According to PBEsol, Si5C3 in P-43m (remark: doubtful) has a mixing energy relative to C and Si in the Fd-3m structure of 170.3 meV/atom.
At the PET-OMat-S (machine-learned potential) level, 3C-SiC shows a mixing energy relative to C and Si in the Fd-3m structure of -267.2 meV/atom.
According to Tersoff (force field), Si3C5 in P-43m has a mixing energy relative to C and Si in the Fd-3m structure of 89.14 meV/atom.